r2SCAN+D3(BJ) gives NbS2 (R-3m) (+4.5% uniaxial strain along [1-100], other dimensions held) an electronic density of states near the Fermi level (within about 0.2 eV) of 0.654 states/eV per atom, an average electron speed at the Fermi level of 4.190 10⁵ m/s, a strain energy of 18.39 meV/atom and an axial stress under uniaxial loading (tensile positive) of 6.379 GPa.
HISS predicts that CrCo4Ga3 (P4/mmm) (at 4 GPa) has an electronic density of states near the Fermi level (within about 0.2 eV) of 0.279 states/eV per atom, a spin polarization around the Fermi energy of -15.04 % and a maximum local spin moment of 2.342 μB.